DFT results

hydroxylated α-cristobalite SiO₂(101) with 4.9 single silanols per nm², reaction O-MoCl4* + MeOH → O-MoCl3(OMe)* + HCl (co-reactant's ligand exchange; following O-H* + MoCl5 → O-MoCl4* + HCl; the grafted Mo is bonded to one O of the surface), cell cross-section 1.63 nm² parallel to the surface
functional: transition-state theory on rev-vdW-DF2//r²SCAN+rVV10
remark: r2SCAN+rVV10 missed its lab check on barriers; the products lie above the transition state; the saddle may be that of another motion
log10 of the surface reaction rate constant in s⁻¹, starting from the adsorbed state, at 400 °C: 8.2

(100) facet of HfF₄, reaction Hf* + F* + HBr(g) → HfBr* + HF(g) at a top Hf atom (originally bonded to 6 F), simulation cell with a 1.52 nm² cross-section parallel to the surface
functional: r²SCAN+rVV10
remark: not checked against measurements
ligand-uptake reaction energy: 0.24 eV

pair of neutral Mg and Ga atoms in vacuum, lowest-lying state found, measured from the free-atom dissociation limit
functional: scalar-relativistic LDA
remark: not checked against measurements
interatomic potential at 1.1 Å: 38.60 eV
interatomic potential at 1.2 Å: 26.22 eV
interatomic potential at 1.3 Å: 18.29 eV
interatomic potential at 1.4 Å: 12.95 eV
interatomic potential at 1.5 Å: 9.212 eV
interatomic potential at 1.6 Å: 6.540 eV

pair of neutral Xe and Ba atoms in vacuum, lowest-lying state found, measured from the free-atom dissociation limit
functional: scalar-relativistic ωB97M-V
remark: not checked against measurements
interatomic potential at 2.4 Å: 4.543 eV
interatomic potential at 2.6 Å: 2.463 eV
interatomic potential at 2.8 Å: 1.348 eV
interatomic potential at 3 Å: 0.759 eV
interatomic potential at 3.25 Å: 0.395 eV
interatomic potential at 3.5 Å: 0.221 eV

non-crystalline HfO₂ with 6.7 surface OH groups per square nanometer, reaction Ru(tmm)(CO)3 → Ru(tmm)(CO)2* + CO (Ru(tmm)(CO)3 = tricarbonyl(trimethylenemethane)ruthenium) at a full inhibitor layer of butylphosphonic acid (bound by BuPO3H2 + OH* → PC4H10O3* + H2O; 3.3 per nm²), 10 Pa gas pressure, 1.19 nm² cell
functional: transition-state theory on rev-vdW-DF2//r²SCAN+rVV10
remark: not checked against measurements; a higher saddle may lie on the way; an unconfirmed saddle; an upper limit; assumes that the by-product leaves freely; one patch of a glass that a learned potential made; the final products' energy is unknown; with estimated vibrations
log10 of net reaction events per site per second at 150 °C, disregarding competing reactions: -35.0
log10 of net reaction events per site per second at 250 °C, disregarding competing reactions: -28.5
log10 of net reaction events per site per second at 350 °C, disregarding competing reactions: -24.0

hydroxylated (1̄11) surface of monoclinic ZrO₂, bearing 4.5 bridging OH groups per square nanometre, reaction O-H* + (O)2Zr(NMe2)2* → (O)3Zr(NMe2)* + HNMe2 (later ligand exchange; following O-H* + Zr(NMe2)4 → O-Zr(NMe2)3* + HNMe2 and then O-H* + O-Zr(NMe2)3* → (O)2Zr(NMe2)2* + HNMe2; the grafted Zr is bonded to four O of the surface), cell cross-section 1.33 nm² parallel to the surface
functional: rev-vdW-DF2//r²SCAN+rVV10
remark: not checked against measurements; may be largely strain
E_des of the gaseous product: 1.53 eV

reaction Ru(Me-amd)* + H* → Ru* + HMe-amd* on Ru/Si-terminated CsCl-type RuSi(110), HMe-amd: N,N'-dimethylacetamidine, Me-amd: N,N'-dimethylacetamidinate
functional: optB88-vdW//rev-vdW-DF2
remark: this method puts whole depositions too far uphill
ΔE_r (each adsorbed species calculated separately): 0.57 eV

intermetallic Mg₅Ga₂ (space group Ibam, no. 72), structure optimized with r2SCAN, axes chosen so that b > a > c
functional: r²SCAN + Boltzmann transport with a constant mean free path
remark: not checked against measurements
transverse orbital magnetoresistance Δρ/ρ at Bλ = 100 T nm (averaged over three axes): 4.1 %
transverse orbital magnetoresistance Δρ/ρ at Bλ = 1000 T nm (averaged over three axes): 73 %
longitudinal orbital magnetoresistance Δρ/ρ at Bℓ = 100 T nm, averaged over three axes: 2.1 %
longitudinal orbital magnetoresistance Δρ/ρ at Bℓ = 1000 T nm, averaged over three axes: 27 %

gas-phase reaction ZrCl(NMe2)3 → Zr(NMe2)3 + Cl
functional: PBE0-D3(BJ)
length of the Zr-Cl bond to the dissociating ligand before dissociation: 2.417 Å
Σ(Wiberg-Mayer bond orders) to the leaving ligand: 0.78
relaxed force constant of the bond that breaks: 179 N/m
q_Bader(LG), reactant (LG = leaving group): -0.72 e
unrelaxed electronic dissociation energy: 546 kJ/mol

wurtzite GaN (space group P63mc), interstitial F, charge 0, spin 1/2, about Cs symmetry
functional: DD-PBE0 on HSE06 geometries
remark: this charge is never the stable one
sum of F atomic spin populations: 0.08 electrons
sum of Ga atomic spin populations: -0.01 electrons
sum of N atomic spin populations: 0.93 electrons

AlSb (aluminum antimonide), Zn at the Al position, charge state -1, free-carrier scattering neglected, defect concentration 1 × 10²⁰ cm⁻³
functional: PBEsol (partly with r²SCAN force constants) + T-matrix and Boltzmann transport
remark: the same calculation in r2SCAN missed its lab check on dopants that give free carriers; the defect's scattering is probably a little low
average phonon-defect scattering rate at 0.5 THz due to force-constant changes only: 0.0036 ns⁻¹
average phonon-defect scattering rate at 1 THz due to force-constant changes only: 0.089 ns⁻¹
average phonon-defect scattering rate at 1.5 THz due to force-constant changes only: 2.8 ns⁻¹
average phonon-defect scattering rate at 2 THz due to force-constant changes only: 9.1 ns⁻¹
average phonon-defect scattering rate at 3 THz due to force-constant changes only: 3.8 ns⁻¹

clean ruthenium (0001) surface, reaction [C6H17N2Si]* + Hf(NEtMe)4 → NEtMe* + [C6H17N2Si]Hf(NEtMe)3* (Hf(NEtMe)4 = tetrakis(ethylmethylamido)hafnium) at a full inhibitor layer of bis(dimethylamino)dimethylsilane (bound by SiMe2(NMe2)2 → SiC6H17N2* + ½ H2; 1.9 per nm²), less one molecule per cell,, 10 Pa gas pressure, 1.57 nm² cell
functional: transition-state theory on r²SCAN+rVV10
remark: not checked against measurements; from a constrained structure, not a true saddle; the final products' energy is unknown; with estimated vibrations
log10 of net reaction events per site per second at 150 °C, disregarding competing reactions: -22.0
log10 of net reaction events per site per second at 250 °C, disregarding competing reactions: -19.1
log10 of net reaction events per site per second at 350 °C, disregarding competing reactions: -17.1

gaseous SnF(NH2), name: amidofluorotin
functional: CCSD(T)//ωB97X-D3(BJ)
remark: not checked against measurements
IE_v: 9.89 eV
ionization energy (adiabatic): 9.12 eV
vertical electron affinity: 0.24 eV
electron affinity (adiabatic): 0.55 eV
vertical detachment energy of the anion: 1.09 eV

non-crystalline In–Ga–Zn oxide with [In]:[Ga]:[Zn] = 1:3:2, O atom (bonded to 2 In and 2 Ga at 1.91 to 2.55 Å), defect-free, melt-quenched sample 3
functional: r2SCAN
remark: such values missed their lab check; a learned potential made the glass
¹⁷O quadrupole coupling C_Q (eQV_zz/h): 3.89 MHz
asymmetry parameter η of the electric field gradient tensor: 0.73

cubic Y₂O₃ (space group Ia3̄, no. 206), O vacancy next to Si at the Y position, ground-state configuration in each charge state
functional: HSE06
remark: the supercell may bias an open shell's anisotropy; not checked against measurements
variation in defect formation energy with Fermi level at the top of the valence band, charge state +2, isotropic volume change of -1.5%: -178 meV
variation in defect formation energy with Fermi level at the top of the valence band, charge state +2, isotropic volume change of +1.5%: 153 meV
strain-induced change in formation energy of the defect in charge state +2 with the Fermi level at the valence band maximum, most favourable orientation, (001) biaxial strain of -2%: -269 meV
strain-induced change in formation energy of the defect in charge state +2 with the Fermi level at the valence band maximum, most favourable orientation, (001) biaxial strain of +2%: 235 meV
formation energy at -1% strain under [110] uniaxial stress relative to the unstrained crystal, charge state +2, energetically most favourable orientation, Fermi level at the valence band maximum: -72 meV
formation energy at +1% strain under [110] uniaxial stress relative to the unstrained crystal, charge state +2, energetically most favourable orientation, Fermi level at the valence band maximum: 25 meV

bare Mo(110), reaction [C5H13O2Si]* + Mo(NtBu)2(NMe2)2 → NMe2* + [C5H13O2Si]Mo(NtBu)2(NMe2)* (Mo(NtBu)2(NMe2)2 = bis(tert-butylimido)bis(dimethylamido)molybdenum) at a full inhibitor layer of trimethoxy(propyl)silane (bound by Si(nPr)(OMe)3 → SiC5H13O2* + CH2O* + ½ H2; 2.0 per nm²), 1.54 nm² cell, gas at 10 Pa
functional: transition-state theory on r²SCAN+rVV10
remark: not checked against measurements; from a constrained structure, not a true saddle; the product can fall back, so it assumes a further step that takes 1 s; with estimated vibrations
log10 of net reaction events per site per second at 150 °C, disregarding competing reactions: -34.7
log10 of net reaction events per site per second at 250 °C, disregarding competing reactions: -31.8
log10 of net reaction events per site per second at 350 °C, disregarding competing reactions: -29.8